Calculated properties

## ScAlN2 (C2/m)
LDA (VWN) results
computed direct band gap: 1.559 eV

## α-PbO2-type GeO₂, biaxial ε∥ = +1.5%, (001) plane
HSE06 results
computed direct band gap: 3.800 eV
expt.: unstrained GeO2 (rutile, P42/mnm): band gap 4.6 eV

## RbPS3 (Immm)
r²SCAN results
computed direct band gap: 2.099 eV

## Ba₂LaTaO₆ (C2/m)
HSE12 results
computed direct band gap: 5.653 eV